Calculated properties

compound & case & functional & remark & transition level above valence band of orthorhombic Hf0.5Zr0.5O2 (+1/0) [eV] & transition level below conduction band of orthorhombic Hf0.5Zr0.5O2 (+1/0) [eV] & transition level above valence band of amorphous Al2O3 (+1/0) [eV] & transition level below conduction band of amorphous Al2O3 (+1/0) [eV] \\
\hline
an O vacancy near the interface of orthorhombic Hf0.5Zr0.5O2(100) on amorphous Al2O3 & 1.0 Å into the amorphous Al2O3 from interface 2, at a site bonded to 2 Al + 1 Zr & HSE06 & one site in one model; this method missed its lab check & 3.77 & 1.80 & 3.33 & 2.10 \\